Calculated properties

[LDA] Ba5BeTa24O66 (space group P1, triclinic), compare: mixture: V_LDA = 12.98 Å3/atom, LDA formation energy = -3.243 eV/atom